* a free-standing (001) film of 4 cation layers cut from polar orthorhombic (Pca21) HfO2, polar axis c, 1×2 cell, with 1 × (O²⁻ added on the positive face and O²⁻ taken off on the negative face) per 52 Å² cell, faces named by its polarization as cut: r2SCAN on r2SCAN+rVV10 geometries (remark: not checked against measurements) parent bulk phase energy with the monoclinic (P21/c) bulk set to zero 61.7 meV per cation
* dissociation of adsorbed SiClF2 into adsorbed SiClF and F on the Ni/Si-terminated NiSi(111) surface: r2SCAN+rVV10//rev-vdW-DF2 (remark: not checked against measurements) reaction energy with each species adsorbed separately -0.43 eV
* bare Si(100) in the p(2×2) buckled-dimer reconstruction, surface Si atom (bonded to 3 Si, and to Cl of the adsorbate; 0.5 Å below the adsorbate-free surface's top heavy atom) beside intact adsorbed SiMe3Cl, surface coverage 0.85 nm⁻²: r2SCAN ΔSCF on r2SCAN+rVV10 geometries (remark: its lab check passed, but had no case like this; at best metastable, as a reacted form is lower) Si 2p3/2 binding energy (referenced to the vacuum level of the adsorbate-free surface, calibrated to one measured line) 105.06 eV, binding energy offset of the silicon 2p3/2 photoemission peak from the substrate's own peak 0.81 eV, Si 2p3/2 BE shift from the substrate line (initial-state part only) 0.83 eV, relaxation contribution to the Si 2p3/2 chemical shift with respect to the substrate peak -0.02 eV
* the aqueous cleavage of the Si-O bond of Si(OH)2F-OSiH3 (a cluster model of SiO2) by H3PO4 with H3O⁺, 3 further explicit waters, etchant at 1 mol/L, its parts already together, associative path: ωB97M-V/SMD//B3LYP-D4 (remark: this method missed its lab check) electronic energy of the pre-reaction complex with respect to the separated reactants -51.0 kJ/mol, electronic energy ΔE of the first TS (formation of the silicon-oxygen bond) with the isolated reactants as zero -32.6 kJ/mol, electronic energy change from the separated reactants to the first intermediate (adduct) -46.9 kJ/mol, electronic energy of TS2 (2 H transfers) relative to the separated reactants -4.9 kJ/mol, ΔEel(separated reactants → adduct IM2) -9.2 kJ/mol, ΔEel of the Si–O bond-breaking transition state TS3 vs. separated reactants -11.3 kJ/mol
* SiH2I2 adsorbed on the Mo(110)(2×1)-O surface with O in threefold hollows at 1/2 ML, molecular adsorbate, areal density 0.89 nm⁻²: r2SCAN+rVV10 (remark: at best metastable, as a reacted form is lower in r2SCAN+rVV10) adsorption-induced deformation energy of the surface 0.09 eV, deformation energy of the adsorbate 0.02 eV, interaction term of the adsorption energy, with adsorbate and surface in their deformed geometries -1.01 eV, non-local van der Waals contribution to the adsorption energy -0.58 eV, ΔZPE_ads 0.01 eV, highest harmonic vibrational frequency of the adsorbate 2292 cm^-1
* amorphous In-Ga-Zn-O (In:Ga:Zn = 2:1:1), O atom (bonded to 1 In and 3 Zn; 2.93 Å from the defect) at an O vacancy (charge 0; the missing O was bonded to 1 In, 1 Ga and 1 Zn; nearest metals Zn at 1.5 Å, Ga at 1.7 Å, In at 2.1 Å, Ga at 2.9 Å and Zn at 3.5 Å): HSE06 on r2SCAN geometries (remark: such values missed their lab check; a learned potential made the glass) nuclear quadrupole coupling constant C_Q of ¹⁷O -2.20 MHz
* solid Al(C2H6Se)Cl3 (C2H6Se has SMILES C[Se]C), molecular crystal, space group Pbcm, 4 formula units per primitive cell: rev-vdW-DF2 average Al-Cl bond distance 2.140 Å, average Al-Se bond distance 2.516 Å, shortest Cl···H contact between neighbouring molecules 2.77 Å, shortest Cl···C contact between neighbouring molecules 3.51 Å, shortest intermolecular d(Cl···Cl) 3.59 Å, shortest Se···Al contact between neighbouring molecules 3.99 Å
* Al(C2H5)3Cl* + TiCl3* → Al(C2H5)2Cl* + Ti(C2H5)Cl3* on Al3Ti(110) (Al termination): harmonic transition-state theory on r2SCAN+rVV10//rev-vdW-DF2 (remark: the same calculation in rev-vdW-DF2 missed its lab check on barriers) log10 of the reverse rate coefficient in s⁻¹ per surface site at 300 °C, for unit coverages of the reacting species 3.5
* CHCCC adsorbate on Ru(0001): RPBE//rev-vdW-DF2 (remark: the same calculation in rev-vdW-DF2 missed its lab check) energy of formation from CH4(g) and H2(g) 6.36 eV
* P-doped silica glass (PSG, atomic P/Si = 1/8, Si32P4O74 supercell), reaction P=O + H2O → P(OH)-OH of one molecule with one P=O bond, at one 1.46 Å bond picked as typical, with the attacked P bonded to 4 O, and the double bond's O to 1 P: r2SCAN+rVV10 (remark: this method missed its lab check on reaction energies; the glass is a bond-switching model) reaction free energy (25 °C, 1 bar of each gas) 0.89 eV, reaction free energy (400 °C, 1 bar of each gas) 1.52 eV, reaction free energy (900 °C, 1 bar of each gas) 2.32 eV
* amorphous In2O3 (a-In2O3), In atom (bonded to 6 O; 2.74 Å from the defect) at interstitial H (charge -1; as a hydroxyl; nearest metals In at 2.3 Å, In at 2.6 Å, In at 2.7 Å, In at 2.8 Å and In at 3.0 Å): HSE06 on r2SCAN geometries (remark: such values missed their lab check, which had only other elements; a learned potential made the glass; it may ionize in a larger cell; metals trap two of the electrons, and in HSE06 such forms are almost never as stable as charge +1; includes a lasting rearrangement of the glass) C_Q(¹¹⁵In) 339 MHz
* Ce-alloyed polar Pca2₁ HfO2 with Ce on 6.25% of cation sites, -2% biaxial strain relative to the polar phase's (001) plane, lowest-energy orientation for this phase, one Hf30Ce2O64 SQS cell: r2SCAN+rVV10 cell volume normalised by the number of cation sites 33.54 Å³, in-plane film stress, averaged over the two in-plane directions (tensile > 0) -0.9 GPa
* gas-phase reaction GaH2(nPr) → GaH2 + nPr: a collision-limit estimate on CCSD(T)//PBE0-D3(BJ) (remark: not checked against measurements) log10 of an upper bound on the high-pressure rate constant in s⁻¹ at 200 °C -15.1, log10 of an upper bound on the high-pressure rate constant in s⁻¹ at 300 °C -9.2, log10 of an upper bound on the high-pressure rate constant in s⁻¹ at 400 °C -5.1
* the reaction cyclo[C(CCHO)CCHCHCH]* → cyclo[C(CCO)CCHCHCH]* + H* on Rh(211): optB88-vdW//rev-vdW-DF2 (remark: the same calculation in rev-vdW-DF2 missed its lab check) activation energy from the adsorbed reactant 0.75 eV
* amorphous InGaZnO4 (a-InGaZnO4), O atom (bonded to 1 In, 1 Ga and 1 Zn; 3.31 Å from the defect) at an O vacancy holding two H (charge 0; as two H on metals; the missing O was bonded to 1 Ga and 2 Zn; nearest metals Zn at 1.5 Å, Zn at 2.7 Å, Zn at 2.8 Å, Zn at 3.5 Å and Ga at 3.5 Å): HSE06 on r2SCAN geometries (remark: such values missed their lab check; a learned potential made the glass; the structure isn't a minimum in HSE06; includes a lasting rearrangement of the glass) nuclear quadrupole coupling constant C_Q of ¹⁷O 4.94 MHz
* adsorbed Ni monomer on two Ni monolayers grown pseudomorphically on Cu(111): transition-state theory on RPBE with PBEsol's prefactor (remark: not checked against measurements; the added element's arrangement is assumed) hop frequency per pathway in the easiest direction at 25 °C 9.6e+10 s⁻¹
* Se atom adsorbed on the surface of a freestanding 1T-ZrSe2 monolayer: r2SCAN+rVV10 (remark: the carrier is lower when delocalised; one charge is never the lowest in HSE06 (negative U); such values missed their lab check) (0/−) acceptor level above the valence band 1.37 eV, (0/−) acceptor level below the conduction band -0.53 eV, Fermi-level position of the 0/-1 charge-state transition, with the vacuum level as zero -4.62 eV, (−/2−) double acceptor level above the valence band 0.66 eV, (−/2−) double acceptor level below the conduction band 0.18 eV, Fermi-level position of the -1/-2 charge-state transition, with the vacuum level as zero -5.33 eV
* gas-phase dissociative electron attachment e⁻ + n-C3F7 → CF3CF2CF + F⁻, parent molecule: heptafluoropropyl radical: ωB97M-V//ωB97X-D3(BJ) (remark: not checked against measurements) minimum energy thermochemically required for the reaction at 0 K 1.39 eV
* reaction SiH3CH3* → CH3* + SiH3* on Si-terminated IrSi(011) (axes b < a < c) precovered with 3.2 (Cp) per nm², cell cross-section 1.57 nm^2: optB88-vdW//rev-vdW-DF2 (remark: not checked against measurements) reaction energy with each species adsorbed separately -1.20 eV
* gaseous SiH3(OtBu), name: (tert-butoxy)silane: binary-encounter-Bethe (BEB) theory on Hartree-Fock orbitals with an ωB97M-V threshold (remark: not checked against measurements) Maxwell-averaged electron ionisation rate coefficient ⟨σv⟩ at Te = 2 eV 2e-16 m³/s, Maxwell-averaged electron ionisation rate coefficient ⟨σv⟩ at Te = 3 eV 2e-15 m³/s, Maxwell-averaged electron ionisation rate coefficient ⟨σv⟩ at Te = 5 eV 1.6e-14 m³/s, Maxwell-averaged electron ionisation rate coefficient ⟨σv⟩ at Te = 10 eV 9.6e-14 m³/s
* elementary step MoO2I2* + * → MoO2I* + I* on tetragonal MoSi2(112) with Si termination: harmonic transition-state theory on RPBE//rev-vdW-DF2 (remark: the barrier may be too low, as DFT didn't follow the whole path) log10 of the reactive sticking coefficient at 300 °C 0.0
* amorphous In-Zn oxide (In:Zn = 1:5), Zn atom (bonded to 4 O at 1.93 to 1.99 Å), defect-free, quenched sample 1: r2SCAN with semicore states (remark: such values missed their lab check; a learned potential made the glass) nuclear quadrupole coupling constant C_Q of ⁶⁷Zn 15.0 MHz
* gas-phase reaction SiCl3OCH(CH2N(CH3)2)(CH3) → CH3CHCHN(CH3)CH3 + SiCl3OH: optB88-vdW//PBE0-D3(BJ) (remark: not checked against measurements) 298 K enthalpy of reaction 44.6 kJ/mol
* CNH* on Si-terminated t-WSi2(112): rev-vdW-DF2 (remark: this method missed its lab check; the surface itself rearranges) energy of formation from CH4(g), NH3(g) and H2(g) 1.90 eV